Calculated properties

ZnMnAlS4 (space group Imma) / r²SCAN with spin–orbit coupling / magnetocrystalline anisotropy coefficient: 0.083 MJ/m³ / E_MCA: 0.066 meV per magnetic atom / anisotropy field Ba: 0.57 T / magnetic hardness parameter: 0.88 / upper bound on (BH)_max: 27 kJ/m³
CrPt9Ga2 (space group P4/mmm) / r²SCAN with spin–orbit coupling / magnetocrystalline anisotropy coefficient: 0.26 MJ/m³ / E_MCA: 0.29 meV per magnetic atom
FeRh5 (space group Cmmm) / r²SCAN with spin–orbit coupling / magnetocrystalline anisotropy coefficient: 0.82 MJ/m³ / E_MCA: 0.42 meV per magnetic atom
Ti2Co2In (space group Immm) / r²SCAN with spin–orbit coupling / magnetocrystalline anisotropy coefficient: 0.19 MJ/m³ / E_MCA: 0.046 meV per magnetic atom
Co5Ni6Pt (space group Cmmm) / r²SCAN with spin–orbit coupling / magnetocrystalline anisotropy coefficient: 1.29 MJ/m³ / E_MCA: 0.098 meV per magnetic atom / anisotropy field Ba: 2.6 T / magnetic hardness parameter: 1.00 / upper bound on (BH)_max: 323 kJ/m³
Cr5Ge3B (space group P63/mcm) / r²SCAN with spin–orbit coupling / magnetocrystalline anisotropy coefficient: 0.22 MJ/m³ / E_MCA: 0.030 meV per magnetic atom / anisotropy field Ba: 0.69 T / magnetic hardness parameter: 0.66 / upper bound on (BH)_max: 128 kJ/m³
TaCoNi4 (space group P6/mmm) / r²SCAN with spin–orbit coupling / magnetocrystalline anisotropy coefficient: -1.07 MJ/m³ / E_MCA: -0.46 meV per magnetic atom
Hf2Fe5GeB2 (space group P4/mbm) / r²SCAN with spin–orbit coupling / magnetocrystalline anisotropy coefficient: 0.57 MJ/m³ / E_MCA: 0.083 meV per magnetic atom / anisotropy field Ba: 5.7 T / magnetic hardness parameter: 3.37 / upper bound on (BH)_max: 13 kJ/m³